Calculated properties

At the PBEsol ΔSCF on r²SCAN+rVV10 geometries level, an O atom (in C4H10AlO; bonded to C and Al, and to Ir of the surface) of the adsorbed product of the step AlMe2(OiPr) → AlMe(OiPr)* + Me* on bare Ir(111) (coverage 0.98 per nm²) (remark: not checked against measurements; the product may have lower forms) shows a core-level O 1s binding-energy shift (relative to O bonded to C and Al in gaseous AlMe2(OiPr), after adding the adsorbate-free surface's work function) of -0.16 eV.
According to DFT-PBEsol, diffusion of the pair of substitutional Al and a vacancy on Si sites along the (112)[1-10] symmetric tilt grain boundary in C11b MoSi2 (remark: not checked against measurements) has a ΔE_seg (reference: same defect in bulk MoSi2, negative = segregation favored) of -2.14 eV.